Calculated properties

Q: What does HSE06 ΔSCF on r2SCAN geometries give for a Ga atom (with a share of the trapped electrons; neighbours O at 1.84, 1.91 and 1.91 Å; nearest metal In at 2.64 Å; 1.71 Å from the defect) at an O vacancy holding one H (charge -1; as H on metal; the missing O was bonded to 1 In, 1 Ga and 1 Zn; nearest metals In at 1.6 Å, Ga at 1.7 Å, Zn at 2.5 Å, Zn at 2.7 Å and Ga at 3.7 Å) in amorphous form of InGaZnO$_4$ (remark: not checked against measurements; a learned potential made the glass; metals trap two of the electrons, and in HSE06 such forms are almost never as stable as charge +1; without the cell's charged background, about 0.2 eV higher per unit of positive charge)?
A: The Ga 2p binding energy relative to the average for gallium in the defect-free film is -0.14 eV.

Task: estimate the optB88-vdW//r2SCAN+rVV10 result for the reaction [C6H5N]H* + Hf(NMe2)4 → [C6H5N]Hf(NMe2)3* + HNMe2 (Hf(NMe2)4 = tetrakis(dimethylamido)hafnium) at a full inhibitor layer of aniline (bound by aniline → C6H6N* + ½ H2; 4.5 per nm²), less one molecule per cell, on bare TiN(100) (1.78 nm² cell) (remark: not checked against measurements; from a constrained structure, not a true saddle).
Answer: saddle-point energy relative to the isolated reactants 0.51 eV and reaction barrier from the adsorbed state 1.41 eV

Q: What does r2SCAN+rVV10 give for the reaction HI(g) → I(surface) + 1/2 H2(g) on initially bare RuAl(110), after adsorbing 12.0 I per nm² (1.00 nm² cell) (remark: this method missed its lab check; a rebuilt layer, which a real surface needn't reach; r2SCAN+rVV10's magnetism here may be an artefact)?
A: The mean differential reaction energy over the range from zero to this coverage is -1.30 eV.

Q: What does ωB97X-D3(BJ) give for gaseous WF⁻ (quintet, anion of: tungsten monofluoride)?
A: The W–F separation is 1.950 Å.

Task: estimate the PBE0-D3(BJ) on r2SCAN+rVV10 geometries result for one Ar atom in amorphous organosilica (SiCOH) with a quarter of its siloxane linkages replaced by Si-CH$_2$-Si (represented by Si$_{32}$C$_{16}$O$_{48}$H$_{32}$) (at the diffusion bottleneck of one supercell, ring containing 11 Si, 3 C and 8 O, centred 0.89 Å from the nearest atom of the undistorted network, closest approach Ar···H 2.37 Å) (remark: not checked against measurements; the glass is a bond-switching model).
Answer: permeation activation energy E$_P$ (maximum along the most favorable pathway through the glass, measured from the free gas) 1.19 eV and energy barrier for diffusion along the easiest path through the glass (highest point minus lowest-energy site) 1.42 eV

Task: estimate the optB88-vdW//rev-vdW-DF2 result for the reaction Rh(CH2CHCH2)3(g) + 51/2 H2O2(g) → Rh(s) + 9 CO2(g) + 33 H2O(g) (remark: this method missed its lab check, putting depositions too far uphill).
Answer: electronic energy change of the reaction, ΔE -80.10 eV, ΔG$_{rxn}$ (200 °C, each gas at 1 bar) -90.54 eV, ΔG$_{rxn}$ (300 °C, each gas at 1 bar) -92.61 eV and ΔG$_{rxn}$ (400 °C, each gas at 1 bar) -94.62 eV

Q: What does a collision-limit estimate on ωB97M-V//PBE0-D3(BJ) with Lindemann falloff give for the gas-phase reaction Al(CH3O)(CH3)2 → Al(CH3O)(CH3) + CH3 (remark: not checked against measurements)?
A: The log₁₀ k$_{ub}$ (s⁻¹), upper bound at T = 300 °C and p(N$_2$) = 100 Pa is -14.6.

Q: What does ωB97X-D3(BJ) give for gaseous GaI (name: gallium monoiodide)?
A: The Ga–I separation is 2.543 Å.

Q: What does transition-state theory on rev-vdW-DF2//r2SCAN+rVV10 give for the reaction Ru(tmm)(CO)3 → Ru(CO)3* + tmm* (Ru(tmm)(CO)3 = tricarbonyl(trimethylenemethane)ruthenium) at a full inhibitor layer of hexanethiol (bound by HexSH → C6H13S* + ½ H2; 6.1 per nm²) on bare Cu(111) (1.48 nm² cell, gas at 10 Pa) (remark: not checked against measurements; from a constrained structure, not a true saddle; the final products' energy is unknown; the inhibitors move aside, over an unknown barrier; with estimated vibrations)?
A: The log10 of the net rate per site in s⁻¹ at 150 °C, ignoring competing reactions is -94.9, the log10 of the net rate per site in s⁻¹ at 250 °C, ignoring competing reactions is -76.9 and the log10 of the net rate per site in s⁻¹ at 350 °C, ignoring competing reactions is -64.6.

Q: What does r2SCAN+rVV10//rev-vdW-DF2 give for the reaction RhCl(PF3)2* → RhCl(PF3)* + PF3* on Al/Rh-terminated RhAl(110) (remark: the same calculation in rev-vdW-DF2 missed its lab check; it probably has a faster way to split; only an estimate, as no saddle converged)?
A: The energy barrier for the surface reaction from the adsorbed initial state is 0.75 eV and the apparent activation barrier, referenced to the gas-phase reactant is -2.59 eV.

Task: estimate the harmonic transition-state theory on r2SCAN+rVV10//rev-vdW-DF2 result for N(CH$_3$)$_2$* + HCOOH* → HN(CH$_3$)$_2$* + HCOO* on Mo(321) (remark: the same calculation in rev-vdW-DF2 missed its lab check on barriers).
Answer: lg(k$_f$/s⁻¹) at 200 °C, site-normalised, unit coverages 2.9, lg(k$_f$/s⁻¹) at 300 °C, site-normalised, unit coverages 4.5, lg(k$_f$/s⁻¹) at 400 °C, site-normalised, unit coverages 5.7 and log10 of the reverse rate constant in s⁻¹ at 300 °C, per site at unit coverages 3.1

Q: What does harmonic transition-state theory on rev-vdW-DF2 give for CH$_3$CH$_2$CH$_2$CH$_3$(ads) → CH$_3$CH$_2$CH$_2$CH$_2$(ads) + H(ads) on Si-terminated tetragonal WSi$_2$(112) (remark: this method missed its lab check on barriers)?
A: The log10(k$_1$/s⁻¹), forward step, T = 200 °C is -1.1, the log10(k$_1$/s⁻¹), forward step, T = 300 °C is 1.1, the log10(k$_1$/s⁻¹), forward step, T = 400 °C is 2.7, the log10 of the reverse rate constant in s⁻¹ at 300 °C, per site at unit coverages is -5.7 and the base-10 logarithm of the reactive sticking coefficient at 300 °C is -11.1.

Q: What does r2SCAN+rVV10 give for Pca2₁ ZrO$_2$ with 3.12% Sr on cation sites, compensated by vacancies on 1.56% of O sites (biaxially strained (+2%) (111) film, single Zr$_{31}$SrO$_{63}$ SQS, coherent polarization reversal by exchange of the polar and nonpolar spacer layers) (remark: not checked against measurements)?
A: The transition-state energy for polarization switching, relative to the initial polar state is 30.3 meV per formula unit, the ΔE(reversed − initial), same dopant site occupancy is 12.4 meV per formula unit, the spontaneous polarization P$_s$ (half the switched charge along c) is 43.9 μC cm⁻² and the spontaneous polarization in the film thickness direction is 24.9 μC cm⁻².

Task: estimate the DD-PBE0 on HSE06 geometries result for a Cr atom occupying a Si lattice site in alpha-quartz SiO$_2$ (charge -2, spin 2, about C2 symmetry, nucleus: O with 1 Si at 1.56 Å and 1 Cr at 1.98 Å, 1.98 Å from the atom with the most spin, mean of 2 alike).
Answer: ¹⁷O Fermi contact term 1.96 MHz, ¹⁷O dipolar hyperfine coupling T (A∥ = a$_{iso}$ + 2T) 0.79 MHz, nuclear quadrupole coupling constant of ¹⁷O -3.10 MHz and Voronoi spin population of the atom 0.060 electrons

Q: What does RPBE on rescaled PBEsol geometries give for a free-standing 1 nm thick (111) film of Co (space group Fm-3m) (5 atomic layers, 300 K, current along [10-1]) (remark: not checked against measurements; a lower magnetic state may have been missed)?
A: The width-normalized ballistic conductance is 16.9 G₀/nm, the Sharvin conductance per unit cross section G$_{Sh}$/A is 1.28 ×10¹⁵ S/m², the (G$_{bal}$/A)/(G$_{bal}$/A)_bulk is 0.802, the electrical conductivity normalized to the bulk value for the same constant relaxation time is 0.804 and the relative contribution of the majority spin channel to the total ballistic conductance is 42 %.

Q: What does r2SCAN+rVV10 give for the reaction Si-N + HBr → Si-Br + H-N of one molecule with one Si-N bond in hydrogenated amorphous silicon nitride (a-SiN:H, 20 at.% H, Si$_{44}$N$_{62}$H$_{26}$ supercell) (for one representative 1.74 Å Si–N bond, attacked Si coordinated by 4 N, leaving N by 3 Si, at 116° and 126° to the breaking bond) (remark: this method missed its lab check on reaction energies; the glass is a bond-switching model; the molecule splits at another bond first)?
A: The reaction energy ΔE referenced to the isolated molecule and the bare glass, negative if favorable is 1.17 eV.

Q: What does r2SCAN+rVV10 give for single Sn atom on freestanding monolayer 1H-WSe$_2$ with a V_W defect (adsorption minimum, atom coming from beneath the sheet) (remark: this method missed its lab check)?
A: The height above the mid-plane of the sheet is -2.95 Å.

Task: estimate the ωB97M-V/C-PCM//B3LYP-D4 result for Si nitride Si-N bond cleavage by F⁻ (Si(OH)$_3$-NH$_2$ cluster, water as solvent) (1 further explicit water, etchant at 1 mol/L, associative path) (remark: this method missed its lab check; the change with temperature is unreliable; with so few waters the separated reactants lie too high, so the etchant seems too reactive; ωB97M-V's Si-N barriers are far below those from measured etch rates).
Answer: log10 of the per-bond transition state theory rate in s⁻¹ at 80 °C in 1 M etchant 8.0

Q: What does PBEsol give for the 180° domain wall on (10-10) in wurtzite BN (the zigzag inversion boundary IDB*, at -4% biaxial strain across the polar axis) (remark: not checked against measurements; the path didn't fully converge)?
A: The energy barrier for domain-wall motion by one step, per unit area is 1775.9 mJ/m².

Q: What does HSE06 give for an O vacancy near the interface of nitrided SiO2 on the polar faces of 4H-SiC (0.6 Å into the amorphous SiO2 from interface 2, the C face, (000-1), of 4H-SiC against nitrided SiO2, at a site bonded to 1 C + 1 Si) (remark: one site in one model; shallow levels aren't counted)?
A: The stable charge state across the 4H-SiC band gap is 0.00 e.

Q: What does ωB97M-V/SMD//B3LYP-D4 give for transition state 1 in the aqueous-phase Ge–O scission of the GeO$_2$ model cluster Ge(OH)$_2$F-OGe(OH)$_3$ by HF (3 further explicit waters, etchant at 1 mol/L, associative path; at this point: Ge-F forms and H transfer)?
A: The Wiberg bond index of the Ge–O bond to the leaving group is 0.77, the IAO partial charge of the central Ge is 1.83 e, the IAO atomic charge on the departing O atom is -0.93 e and the Ge-F WBO (bond being formed) is 0.12.

Q: What does LAK on r2SCAN geometries give for an In atom (bonded to 4 O and 1 H; to 5 O without the defect; 2.28 Å from the defect) at an O vacancy holding one H (charge +1; as H on metal; the missing O was bonded to 2 In and 2 Zn; nearest metals Zn at 2.0 Å, In at 2.2 Å, Zn at 2.2 Å, In at 2.3 Å and Ga at 3.7 Å) in non-crystalline In–Ga–Zn oxide with [In]:[Ga]:[Zn] = 5:1:6 (remark: such values missed their lab check, which had only other elements; a learned potential made the glass)?
A: The C_Q (e²qQ/h) of ¹¹⁵In is 239 MHz.

Q: What does r2SCAN + T-matrix and Boltzmann transport give for a H atom occupying a N lattice site in wurtzite AlN (space group P6$_3$mc, #186) (1×10²⁰ cm⁻³ neutral defects, hydrogen relaxed off-site into a vacancy–interstitial-like configuration, averaged over crystal directions) (remark: this method missed its lab check)?
A: The phonon thermal conductivity k$_{ph}$ at room temperature for a Casimir length of 20 nm is 27.7 W/(m K), the phonon thermal conductivity k$_{ph}$ at room temperature for a Casimir length of 100 nm is 53.8 W/(m K) and the phonon thermal conductivity k$_{ph}$ at room temperature for a Casimir length of 1000 nm is 83.9 W/(m K).

Q: What does ωB97M-V/SMD//B3LYP-D4 give for the first transition state in the aqueous cleavage of the Si-N bond of Si(OH)3-N(SiH3)2 (a cluster model of silicon nitride) by water (helped by NH4⁺) (3 further explicit waters, etchant at 1 mol/L, associative path; at this point: Si-O forms and H transfer)?
A: The Wiberg bond index of the Si–N bond to the leaving group is 0.42, the IAO partial charge of the central Si is 1.83 e, the IAO atomic charge on the departing N atom is -1.09 e and the Si-O WBO (bond being formed) is 0.34.